the gas-phase reaction RhF4 → RhF3 + F | a collision-limit estimate on ωB97M-V//PBE0-D3(BJ) with Lindemann falloff (remark: not checked against measurements; unsure, as CCSD(T) disagrees) | log k upper limit (base 10, k in s⁻¹) at 300 °C and 100 Pa N2 -8.1
fluorinated monoclinic HfO2(-111), with 18.3 F per nm², band of the Hf-F stretch of F bonded to two Hf (mixed with the antisymmetric Hf-F stretch of F bonded to three Hf; skeletal bend at Hf bonded to five F and three O; 6 modes per cell), 1.3 nm² supercell | GGA-PBEsol (remark: not checked against measurements; less sure, as it couples to atoms that were held; rough, from few k-points) | in-plane IR intensity per cell (x + y) 500 km/mol
gas-phase silylation reaction ScCl3 + Si2H6 → Sc(SiH3)Cl2 + SiH3Cl | ωB97M-V//ωB97X-D3(BJ) (remark: not checked against measurements) | Δ_rH(298 K) 128.0 kJ/mol | reaction Gibbs free energy (T = 100 °C, p = 1 bar) 120.1 kJ/mol | reaction Gibbs free energy (T = 200 °C, p = 1 bar) 118.6 kJ/mol | reaction Gibbs free energy (T = 300 °C, p = 1 bar) 117.2 kJ/mol | reaction Gibbs free energy (T = 400 °C, p = 1 bar) 115.9 kJ/mol
the gas-phase protolysis Al(CH3CH(CH3)O)(CH3)2 + N2H4 → Al(NH2NH)(CH3)2 + CH3CH(CH3)OH | collision-limit rate theory on PBE0-D3(BJ)//ωB97X-D3(BJ) (remark: the same calculation in ωB97M-V missed its lab check on rates; no saddle was found, and the real rate may be far lower) | common logarithm of an upper bound on the second-order rate coefficient in cm³ molecule⁻¹ s⁻¹ at 100 °C in the infinite-pressure limit -15.5 | common logarithm of an upper bound on the second-order rate coefficient in cm³ molecule⁻¹ s⁻¹ at 200 °C in the infinite-pressure limit -14.0 | common logarithm of an upper bound on the second-order rate coefficient in cm³ molecule⁻¹ s⁻¹ at 300 °C in the infinite-pressure limit -13.1 | common logarithm of an upper bound on the second-order rate coefficient in cm³ molecule⁻¹ s⁻¹ at 400 °C in the infinite-pressure limit -12.3
orthorhombic Si2N2O (No. 36), H–H defect pair (H_i–H_i), q = +1, S = 1/2, approximately C1 symmetry | r2SCAN on HSE06 geometries (remark: this charge is never the stable one) | combined contribution of all hydrogen atoms to the net spin magnetisation 0.78 electrons | combined contribution of all nitrogen atoms to the net spin magnetisation 0.14 electrons | combined contribution of all oxygen atoms to the net spin magnetisation 0.07 electrons | combined contribution of all silicon atoms to the net spin magnetisation 0.00 electrons
non-crystalline InGaZnO4 with 6.9 surface OH per nm², reaction O-H* + Ta(NtBu)(NEt2)3 → O-Ta(NtBu)(NEt2)2* + HNEt2 (first ligand exchange), surface cell area 1.16 nm² | RPBE//r2SCAN+rVV10 (remark: r2SCAN+rVV10 missed its lab check on barriers; crowded by its periodic images; one patch of a glass that a learned potential made) | activation barrier relative to the adsorbed state 0.84 eV | energy of the transition state above the separated reactants 1.97 eV | reverse activation barrier measured from the adsorbed final state 0.42 eV
In-Ga-Zn oxide (amorphous, 1:2:1 metal atomic ratio), O atom (bonded to 2 Ga and 1 Zn; 3.17 Å from the defect) at interstitial H (charge -1; as H on metal; nearest metals Zn at 1.6 Å, Ga at 1.8 Å, In at 3.1 Å, Ga at 3.2 Å and Ga at 3.2 Å) | r²SCAN (remark: not checked against measurements; a learned potential made the glass; usually not the lowest form at this charge; without the cell's charged background, about 0.2 eV higher per unit of positive charge; with the core hole its sign may differ) | initial-state chemical shift of the O 1s binding energy from its mean in the defect-free film -0.16 eV | O 1s BE shift (initial state only, same atom, defective minus pristine) 0.06 eV
bare rutile TiO2(110), ordered monolayer of the thiol C12H26S (R-SH → RS* + H*, R = dodecyl, H* on a surface anion), 3.49 × 10¹⁴ molecules/cm², 2 per cell | optB88-vdW on rev-vdW-DF2 geometries (remark: not checked against measurements; sensitive to the slab's thickness; protons moved, so the layer isn't quite the equation's product) | grafting energy per molecule from the vapour onto the ungrafted surface (favourable when negative) -2.28 eV
monoclinic (P21/c) ZrO2 with Ti on 6.25% of the cation sites, clamped to the polar phase's (111) plane at +2% biaxial strain, in its own lowest orientation, one quasi-random Zr30Ti2O64 cell | GGA-PBEsol (remark: not checked against measurements) | mean static relative permittivity at constant strain 23.7 | zero-frequency out-of-plane permittivity, strain-clamped, with long axis roughly 55° and twofold axis roughly 55° from the film normal and the normal in the obtuse monoclinic angle 24.5 | ⟨ε_∞⟩ 5.62 | minimum principal static dielectric constant (clamped, constant strain) 18.9 | intermediate principal clamped static permittivity ε^S 25.6 | maximum principal value of the clamped static dielectric tensor (constant strain) 26.6
near-interface Si dangling bond backed by three N, Si3N4 on the polar faces of GaN, 5.1 Å into the amorphous Si3N4 from interface 2, the N face, (000-1), of GaN against Si3N4, total charge 0, reaction: Si• + H2 → Si-H + H | RPBE + transition-state theory with a kT/h prefactor (remark: one path at one site in one model; not checked against measurements) | log₁₀ of the forward reaction rate (s⁻¹) including zero-point energy at 125 °C 7.9 | log₁₀ of the forward reaction rate (s⁻¹) including zero-point energy at 400 °C 10.2
adlayer of atomic H on Ru/Si-terminated CsCl-type RuSi(110), 0.97 nm² surface supercell | r2SCAN+rVV10//rev-vdW-DF2 (remark: not checked against measurements; the surface itself rearranges) | average formation energy per adsorbate with respect to H2 gas, 20.6 adsorbates/nm² -0.09 eV | average formation energy per adsorbate with respect to H2 gas, 23.7 adsorbates/nm² -0.03 eV
dissociation of adsorbed CHCHO into adsorbed C2H2 and O on Rh(211) | harmonic transition-state theory on rev-vdW-DF2 (remark: this method missed its lab check on barriers) | log10 k_f(200 °C) in s⁻¹ 6.0 | log10 k_f(300 °C) in s⁻¹ 7.2 | log10 k_f(400 °C) in s⁻¹ 8.0 | log10 k_b (s⁻¹ per site, unit coverages) at 300 °C 2.3
diamond cubic Si (Fd-3m), C on Si's site next to Pt on Si's site, charge -1, spin 1/2, about Cs symmetry, nucleus: Si with 4 Si at 2.35 to 2.37 Å, 6.02 Å from the atom with the most spin, mean of 2 alike | DD-PBE0 on HSE06 geometries (remark: the isotropic part lacks core polarization) | ²⁹Si isotropic hf coupling (A_xx + A_yy + A_zz)/3 -31.3 MHz | silicon-29 dipolar hyperfine coupling constant (A∥ − A_iso)/2 -3.64 MHz
wurtzite ZnO (No. 186), Si replacing Zn (Si_Zn), charge +2, C3v symmetry, local vibrational mode: the 3rd highest of 3, mostly of atoms other than the defect's Si | HSE06 at r2SCAN's lattice (remark: its lab check passed, but had no case like this) | harmonic frequency 784 cm⁻¹
cubic TaC (No. 225), Si replacing Ta (Si_Ta) | PBEsol on r2SCAN geometries (remark: not checked against measurements) | solution energy of Si relative to bulk Si and bulk Ta 3.23 eV
adsorbate-free Ge(100) with buckled Ge-Ge dimers in a p(2×2) arrangement, B atom (in BCl2; bonded to 2 Cl, and to Ge of the surface) of reacted BCl3 (split into BCl2 (on Ge) and Cl (on Ge)), adsorbed at an areal density of 0.78/nm² | r2SCAN ΔSCF on r2SCAN+rVV10 geometries (remark: its lab check passed, but had no case like this; other products may be lower; less sure, as electrons probably drifted into a level that the hole pulls down) | B 1s XPS peak position on a binding-energy scale zeroed at the adsorbate-free surface's vacuum level and calibrated with one measured line 195.91 eV
the gas-phase protolysis RhCl(PF3)2 + N2H4 → Rh(NH2NH)(PF3)2 + HCl | CCSD(T)//ωB97X-D3(BJ) (remark: the same calculation in ωB97M-V missed its lab check on transition metals' reaction enthalpies) | Δ_rH(298 K) -15.5 kJ/mol
the first transition state in the aqueous cleavage of the Si-O bond of Si(OSiH3)2(OH)-OSiH3 (a cluster model of SiO2) by HF with HCl, 3 further explicit waters, etchant at 1 mol/L, its parts already together, associative path; at this point: Si-F forms and 3 H transfers | B3LYP-D4/C-PCM | Si–O distance to the leaving group 1.629 Å | imaginary frequency magnitude 199 cm⁻¹ | Si···F distance for the bond being formed 2.161 Å | angle between the forming bond and the leaving-group bond 83 °
V_O near the a-HfO2/a-In2O3 interface, 2.0 Å into the amorphous HfO2 from interface 1, total charge 0, reaction: the O vacancy + H2 → 2 H on its cations | RPBE + transition-state theory with a kT/h prefactor (remark: one path at one site in one model; the H2 is bound to the site; a lower spin state wasn't relaxed; not checked against measurements) | log10(k_rev/s⁻¹) with zero-point energy correction at 125 °C 1.3 | log10(k_rev/s⁻¹) with zero-point energy correction at 400 °C 6.3
hydroxylated α-cristobalite SiO2(101) (4.9 OH/nm², single silanols), etch step (*O)3GeF + HF(g) → (*O)2GeF2 + *OH (HF breaking the Ge-O back bond; Ge in place of the reacting Si atom), 1.63 nm² supercell | HSE06-D3(BJ)//r2SCAN+rVV10 with a CCSD(T) cluster correction (remark: not checked against measurements) | energy of adsorption before reaction (negative = favourable) -0.61 eV | reaction energy from separated reactants to product -0.08 eV
gas-phase reaction Lu(NEtMe)3 → LuH(NEtMe)2 + MeN=CHMe | transition-state theory on ωB97M-V//PBE0-D3(BJ) (remark: not checked against measurements; the saddle lies below the separated products) | log10 of the first-order rate coefficient at the high-pressure limit, in s⁻¹, at 200 °C 1.2 | log10 of the first-order rate coefficient at the high-pressure limit, in s⁻¹, at 300 °C 4.6 | log10 of the first-order rate coefficient at the high-pressure limit, in s⁻¹, at 400 °C 7.0
aqueous conversion of [Ti(C7H5O2)(OH)3(H2O)2] (distorted octahedral, singlet, ligand bound by 1 carboxyl O) to [Ti(C7H5O2)(OH)3] (trigonal bipyramidal, singlet, ligand bound by 2 carboxyl O), balanced by liquid water; ligand, in any protonation state: benzoate | PBE0-D3(BJ)/SMD//B3LYP-D4 with no outer waters (remark: not checked against measurements) | standard Gibbs energy change at 25 °C -4.3 kJ/mol
dissociation of adsorbed CH2C(CH)CH2 into CH2C(C)CH2* and H* on Al-terminated θ-CuAl2(001) | harmonic transition-state theory on r2SCAN+rVV10//rev-vdW-DF2 (remark: the same calculation in rev-vdW-DF2 missed its lab check on barriers; the surface itself rearranges) | log10 k_f(200 °C) in s⁻¹ -4.2 | log10 k_f(300 °C) in s⁻¹ -1.1 | log10 k_f(400 °C) in s⁻¹ 1.1 | log10 k_b (s⁻¹ per site, unit coverages) at 300 °C 2.8
H3PO4 attack in aqueous solution that breaks the Si–Si bond of the silicon model compound SiH3-SiH3, 3 extra explicit H2O, [etchant] = 1 M, direct route, no adduct | DLPNO-CCSD(T)/CBS//B3LYP-D4 plus ωB97M-V/SMD solvation (remark: this method missed its lab check) | Gibbs free energy of the reactant complex relative to the separated reactants at 25 °C 35.9 kJ/mol | activation free energy with respect to the isolated reactants at 25 °C (Si–Si scission with Si–O formation and 2 H transfers) 149.7 kJ/mol | Gibbs energy ΔG of the post-reactive complex relative to the reactants at infinite separation (25 °C) -45.5 kJ/mol
La7Pd3 (P63mc), r2SCAN structure | r²SCAN | ρ₀λ product along a (constant mean free path approximation) 38.2 ×10⁻¹⁶ Ω m² | product of bulk resistivity and electron mean free path for current along c, with constant mean free path 22.2 ×10⁻¹⁶ Ω m² | resistivity times electron mean free path (same λ for all states, from the directional mean of the conductivity) 30.8 ×10⁻¹⁶ Ω m²
clean (110) surface of molybdenum, N atom (bonded to 2 C and Ta; one of 2 alike) of intact adsorbed Ta(NMe2)5, adsorbed at an areal density of 0.89/nm² | r2SCAN on r2SCAN+rVV10 geometries (remark: partly dissociated, with a bond stretched by over 18%; at best metastable, as a reacted form is lower; the hole is probably overscreened in this small cell; a charge-transfer final state, so the main line may lie higher) | Bader charge on core-ionised N, counting the hole's positive charge -1.18 e | extra electrons in the adsorbate's Bader volumes with the core hole relative to the ground state (overestimate of charge transfer) 0.87
gaseous Zn(OSiH3)⁺, singlet, cation of: (siloxo)zinc | ωB97X-D3(BJ) (remark: the ion is at best metastable) | Hirshfeld charge on Zn 1.12 e | Hirshfeld charge on the siloxo ligand -0.12 e
fluorinated In2O3(111) surface of the bixbyite phase at a F coverage of 3.4 nm⁻², reaction In* + 3 F* + Ga(NMe2)3(g) → In vacancy + InF2(NMe2)(g) + GaF(NMe2)2(g) at a top In atom (originally bonded to 3 O and 3 F), surface unit cell of 1.78 nm² | HSE06-D3(BJ)//r2SCAN+rVV10 (remark: r2SCAN+rVV10 missed its lab check on which materials etch) | overall reaction energy, normalised to the number of atoms removed 5.81 eV
amorphous Si3N4 surface with 4.3 NH2 nm⁻² and 4.3 NH nm⁻², reaction Mo(CO)6 → Mo(CO)5* + CO at a full inhibitor layer of acetic acid (bound by AcOH + NH2* → C2H3O2* + NH3; 4.3 per nm²), less one molecule per cell,, 1.16 nm² surface unit cell | ωB97M-V//r2SCAN+rVV10 (remark: not checked against measurements; its edge-sharing tetrahedra may be unusually reactive; one patch of a glass that a learned potential made; the slab has a lower form) | saddle-point energy relative to the isolated reactants 0.46 eV | activation energy from the adsorbed state 1.13 eV | E_TS(inhibited) − E_TS(uninhibited), each at its best site -0.11 eV | reaction energy from the separated reactants to the adsorbed products 0.00 eV | reaction energy between isolated reactants and isolated products 0.20 eV
In-Ga-Zn oxide (amorphous, 2:1:1 metal atomic ratio), O atom (bonded to 2 In and 2 Ga; to 2 In and 1 Ga without the defect; 2.78 Å from the defect) at an O vacancy holding one H (charge -1; as H on metal; the missing O was bonded to 2 In and 2 Zn; nearest metals Zn at 1.5 Å, Zn at 2.1 Å, In at 2.5 Å, In at 2.5 Å and In at 2.9 Å) | LAK on r2SCAN geometries (remark: such values missed their lab check; a learned potential made the glass; it may ionize in a larger cell; metals trap two of the electrons, and in HSE06 such forms are almost never as stable as charge +1; includes a lasting rearrangement of the glass) | ¹⁷O QCC (C_Q) -2.72 MHz
gas-phase ion-pair formation e⁻ + In(O)Me → InMe⁺ + O⁻ + e⁻ | r2SCAN-D4//ωB97X-D3(BJ) (remark: not checked against measurements) | thermodynamic energy threshold E_thr at 0 K 9.38 eV
tetragonal HfNi2Si2 (No. 139), r2SCAN-optimized geometry | r2SCAN+SOC + Boltzmann transport with a constant relaxation time (remark: the same calculation in r2SCAN missed its lab check on Hall coefficients for a constant mean free path) | low-field ordinary Hall constant at 295 K for a field applied along the a direction (positive if hole-like) 1.23 ×10⁻¹⁰ m³/C | low-field ordinary Hall coeff. (295 K, B ∥ c, n-type negative) 0.369 ×10⁻¹⁰ m³/C | directional mean of the ordinary Hall coefficient for ω_cτ ≪ 1 at 295 K (R_H < 0 for electrons) 0.944 ×10⁻¹⁰ m³/C